Simulation summary

r2SCAN gives ordered Mg2In0.125Ga0.875PN4(0 1 0) in Cm, #8 a specific surface energy of 1.96 J/m2.
r2SCAN gives the (001) surface of La8Ir24ZnGa15 in Cmm2 a specific surface energy of 1.83 J/m2.
r2SCAN predicts that a (11-22) slab of Ru2B3 (ruthenium boride) in P63/mmc, #194 has a specific surface energy of 2.97 J/m2.
r2SCAN predicts that Sb16 Si7 Ti1 Zn8(1 1 2) in I-4, #82 (remark: may be polar) has a specific surface energy of 0.69 J/m2.
r2SCAN+rVV10 gives a (1 0 1) slab of Ca3As4 (calcium arsenide) in Fdd2, #43 a specific surface energy of 0.74 J/m2.
r2SCAN+rVV10 gives ordered HgTe0.25Se0.75(1 2 0) in Pmn21, #31 a specific surface energy of 0.24 J/m2.
r2SCAN+rVV10 gives intermetallic LaPd2Al2(1 1 1) in P4/nmm, #129 a specific surface energy of 1.51 J/m2.
r2SCAN+rVV10 gives a (1 0 1) slab of Ca3AlAs3 (calcium aluminum arsenide) in Pnma, #62 a specific surface energy of 0.84 J/m2.
r2SCAN+rVV10 gives Al1 Bi1 O6 Te1(10-10) in P312, #149 a specific surface energy of 1.24 J/m2.
r2SCAN gives intermetallic Ti6ZnSn(2 1 1) in Pm-3, #200 a specific surface energy of 1.76 J/m2.
r2SCAN gives a (0 1 0) slab of MnFeSi2 (manganese iron silicide) in P21, #4 a specific surface energy of 1.88 J/m2.
r2SCAN+rVV10 gives the (110) surface of Ho3CBi in Pm-3m a specific surface energy of 1.25 J/m2.
r2SCAN gives intermetallic ZrCoCu(3 0 1) in Imma, #74 a specific surface energy of 1.97 J/m2.
r2SCAN gives a (1 1 0) slab of Tb3AlC (terbium aluminum carbide) in Pm-3m, #221 a specific surface energy of 1.27 J/m2.
r2SCAN predicts that the (11-22) surface of Ta2V3Si in P63/mmc has a specific surface energy of 2.69 J/m2.
r2SCAN predicts that intermetallic Fe4RhGa2(0001) in R-3m, #166 has a specific surface energy of 1.91 J/m2.
r2SCAN predicts that a (0 0 1) slab of LaCo8Si5 (lanthanum cobalt silicide) in I4/mcm, #140 has a specific surface energy of 2.00 J/m2.
r2SCAN+rVV10 predicts that 3R-LaCuO2(01-12) has a specific surface energy of 0.73 J/m2.
r2SCAN gives a (1 0 0) slab of SrAg26F27 (strontium silver fluoride) in Fm-3m, #225 a specific surface energy of 0.38 J/m2.
r2SCAN+U+rVV10 predicts that the (101) surface of Sr2CuTeO6 in I4/m (remark: may be polar) has a specific surface energy of 1.56 J/m2.
r2SCAN gives a (1 1 -1) slab of Ba2PbO3 (barium lead oxide) in P21/c, #14 a specific surface energy of 0.42 J/m2.
r2SCAN predicts that a (1 1 4) slab of Pd5Au2Sb (palladium gold antimonide) in I4/mmm, #139 has a specific surface energy of 1.14 J/m2.
r2SCAN+rVV10 gives a (1 1 1) slab of La12Sn5S28 (lanthanum tin sulfide) in P1, #1 a specific surface energy of 0.71 J/m2.
r2SCAN+rVV10 gives the (011) surface of La3Pt8Ga3 in Immm a specific surface energy of 1.28 J/m2.